## HfZr2Ni4Bi2Sb2 in I-42m
DFT-r2SCAN results
effective hole mass parallel to the ab plane: 0.97 m₀
hole eff. mass (c direction): 1.1 m₀